First-principles data

| crystal | symmetry | system | method | remark | surface energy per unit area [J/m²] |
|---|---|---|---|---|---|
| Sc2SiTe | R-3m | (10-10) surface, 5.7 Å film | r²SCAN+SOC | doubtful: it includes the strain energy of another functional's geometry | 1.20 |
| PdAsS | P213, no. 198 | (001) face, film 5.9 angstroms in thickness | DFT-r2SCAN | - | 0.55 |
| MoRu4Co | P-6m2, no. 187 | (11-20) face, film 5.4 angstroms in thickness | DFT-r2SCAN | - | 2.99 |
| Fe3PtNi2 | Pmma, no. 51 | (100) face, film 3.6 angstroms in thickness | DFT-PBEsol | - | 2.60 |
| UCoP2 | P4/nmm, no. 129 | (100) face, film 3.7 angstroms in thickness | PBEsol+SOC | - | 1.71 |
| InHBr | C2/m, no. 12 | (001) face, film 8.9 angstroms in thickness | DFT-PBEsol | - | 0.10 |
| Ag4CuS2 | R-3m, no. 166 | (0001) face, film 7.1 angstroms in thickness | PET-MAD-S 1.6 (machine-learned potential) | - | 0.17 |
| InAlTe3 | Cc | (010) surface, 12.9 Å film | DFT-HSE06 | - | 0.30 |
| Cd4HgS4Se | Imm2 | (100) surface, 8.3 Å film | PET-MAD-S 1.6 (machine-learned potential) | - | 0.38 |
| LaPTe | Pnma, no. 62 | (010) face, film 4.0 angstroms in thickness | HSEsol | doubtful: it includes the strain energy of another functional's geometry | 0.65 |
| RhPtNiAl3 | P4mm | (110) surface, 8.3 Å film | DFT-PBEsol | - | 1.66 |
| CaFeNiAs2 | I-4m2, no. 119 | (100) face, film 6.0 angstroms in thickness | DFT-HSE06 | not the ground state; doubtful: it includes the strain energy of another functional's geometry | 1.01 |
| Li2O | P42/mnm | (001) surface, 9.2 Å film | optB88-vdW | doubtful: it includes the strain energy of another functional's geometry | 1.40 |
| Ta2Nb5 | R-3m | (0001) surface, 13.3 Å film | mBEEF | doubtful: it includes the strain energy of another functional's geometry | 2.61 |
| Co3Pt2Al | P4/mmm | (110) surface, 7.6 Å film | BLYP | doubtful: it includes the strain energy of another functional's geometry | 1.65 |
| SrAuBi | F-43m | (110) surface, 7.5 Å film | DFT (LDA) | doubtful: it includes the strain energy of another functional's geometry | 0.88 |